Simulation summary

## Sn3GeHfSiN8 (space group Pm)
DFT (PBE) results
mass per unit volume: 5.847 g/cm^3
average nearest-neighbor distance ⟨dNN⟩: 1.912 Å
a: 8.531 Å
unit-cell edge length b: 3.296 Å
lattice parameter c: 8.596 Å
interaxial angle β in the conventional cell: 118.6 deg

## boron nitride (space group F-43m), neutral nitrogen self-interstitial, 32-atom simulation cell, B-rich chemical potentials
DFT (PBE) results
formation energy E_f: 11.35 eV

## tin monophosphide (space group P-3m1), (11-20) facet, d_slab = 4.2 Å
DFT-LDA results
vacuum work function: 4.67 eV

## TiTaSi2 (space group R-3m), neutral hydrogen interstitial, supercell size: 28 atoms, reference: pure elements
PET-OMat-S (machine-learned potential) results
formation energy E_f: 0.89 eV

## Al2GaSe2S (space group Cm)
PBE+D3(BJ) results
mass per unit volume: 3.700 g/cm^3
average nearest-neighbor distance ⟨dNN⟩: 2.396 Å
a: 19.11 Å
unit-cell edge length b: 3.687 Å
lattice parameter c: 9.060 Å
interaxial angle β in the conventional cell: 118.1 deg

## AuCu3Sn4 (space group C2/m), (010) facet, d_slab = 4.2 Å
PET-OMat-S (machine-learned potential) results
surface energy per unit area: 0.70 J m⁻²

## white tin (tin), (110) facet, d_slab = 8.2 Å
DFT (PBEsol) results
vacuum work function: 4.43 eV
measured: Sn (β (white), I41/amd): work function 4.42 eV (photoelectric)

## SnPbGe2Si20 (space group P1)
DFT (r2SCAN) results
calculated bandgap: 0.34 eV